Simulation summary

We ran WC on TaVC (11$\bar{2}$0) (space group P3m1) (slab thickness = 6.0 Å) and found that its calculated band-gap energy is 0.00 eV.